r2SCAN meta-GGA run on TlAsF4 in C2 finished: lowest zone-center optical phonon frequency (negative if imaginary) = 44.79 cm^-1, mean electronic dielectric constant ε_∞ = 2.626, polarization-averaged long-wavelength refractive index = 1.620
HSE06+BSE run on Ba2BN2H in R-3m finished: ground-state direct-exciton binding energy = 0.852 eV, energy of the lowest optically active exciton = 3.230 eV, RI at 589 nm (incl. excitons) = 2.136
DFT (PBEsol) run on Pd2Ni4ZnCd5 in I4/mmm, under 4.5 GPa finished: lowest zone-center optical phonon frequency (negative if imaginary) = 80.87 cm^-1
DFT-LDA run on Hg2Ga2Se3Te in R3m finished: cell volume per atom = 27.5 Å³/atom
HSE06 hybrid DFT run on AlScZr2 in Pmm2 finished: calculated band gap = 0.00 eV
MS0 run on Sc2AlIn in Fm-3m finished: cell volume per atom = 21.0 Å³/atom
HSE06 hybrid DFT run on Ta2SiC in Immm finished: lowest zone-center optical phonon frequency (negative if imaginary) = 91.70 cm^-1
revTPSS run on NiAu3 in P4/mmm finished: cell volume per atom = 15.3 Å³/atom
DFT (PBEsol) run on RbHgAuS2 in Cmme finished: calculated minimum direct band gap = 1.691 eV
PET-OMat-S (machine-learned potential) run on ZnFe7N2 in I4/mmm finished: cell volume per atom = 11.2 Å³/atom
DFT (PBEsol) run on Ag3AuCu2Sn2 in Amm2 finished: cell volume per atom = 16.9 Å³/atom
r2SCAN meta-GGA run on Pb2IrRhN2 in Pmmm (remark: without LO-TO splitting) finished: highest-frequency Γ mode without LO–TO splitting = 834 cm^-1
r2SCAN+rVV10 run on HgGeS in P3m1, +2.4% biaxial strain in the (0001) plane finished: a-axis length = 3.521 Å, cell length c = 7.124 Å, density = 6.629 g/cc, mean NN distance = 2.772 Å, shortest center-to-vertex distance in the Ge coordination polyhedron = 2.428 Å, distance from Ge to its farthest first-shell neighbor = 2.428 Å
r2SCAN meta-GGA run on Zr3RhZn3Ge2 in P-62m finished: mean density of states in a window of roughly ±0.2 eV centred on E_F = 0.290 states/eV per atom
DFT (PBEsol) run on Mg4BiSbAs2O12 in Amm2 finished: m_e* = 0.78 m_0
HISS run on LiIBr2 in P6_3/mmc finished: cell volume per atom = 31.1 Å³/atom
rev-vdW-DF2 run on Mg6Al2N in Fm-3m finished: cell volume per atom = 18.1 Å³/atom
DFT (PBEsol) run on Ta2InC in P6_3/mmc finished: density = 13.27 g/cc, mean NN distance = 2.377 Å, a-axis length = 3.139 Å, cell length c = 14.33 Å, average distance from the In site to its 12 nearest neighbors = 3.070 Å
r2SCAN meta-GGA run on Zr3CN2 in Cm finished: ΔH_f = -1.15 eV atom⁻¹
HSE12s run on TaSnSe2 in P-6m2 finished: calculated band gap = 0.00 eV
vdW-DF-C09 run on CuInSb in Fmmm finished: cell volume per atom = 20.8 Å³/atom
DFT-LDA run on BaPt2Li4 in I4/mmm finished: calculated band gap = 0.00 eV
AM05 run on Tl2MgSiS4 in I-42m (remark: without LO-TO splitting) finished: highest-frequency Γ mode without LO–TO splitting = 501 cm^-1
r2SCAN meta-GGA run on MgPb2S2Se in Immm finished: lowest zone-center optical phonon frequency (negative if imaginary) = 37.46 cm^-1
DFT (PBEsol) run on Al4NP2As in Cm, at the lattice parameters of Ga4NP2As finished: lowest zone-center optical phonon frequency (negative if imaginary) = 89.45 cm^-1
MS0 run on HfZr2Ru3 in P4/mmm finished: mean density of states in a window of roughly ±0.4 eV centred on E_F = 0.275 states/eV per atom
revM11 run on P2Se in P2_1/m, (001) plane strained biaxially by +1.5% finished: calculated minimum direct band gap = 4.515 eV
vdW-DF-C09 run on CsPS2 in R-3m finished: calculated band gap = 0.62 eV
DFT (PBEsol) run on BaSrSc4S4Se4 in C222 finished: m_e* = 0.78 m_0
r2SCAN+D3(BJ) run on CdO in P63/mmc finished: relative energy (rocksalt phase = 0) = 70.69 meV/atom
r2SCAN+D3(BJ) run on MgAgAuGeS4 in I-4 (remark: doubtful: it includes the strain energy of another functional's geometry) finished: ΔH_f = -0.61 eV atom⁻¹
HSE06 hybrid DFT run on Ag2ZnSiS2Se2 in Fmm2, at the lattice parameters of Ag2CdSiS2Se2 (remark: without LO-TO splitting) finished: highest-frequency Γ mode without LO–TO splitting = 451 cm^-1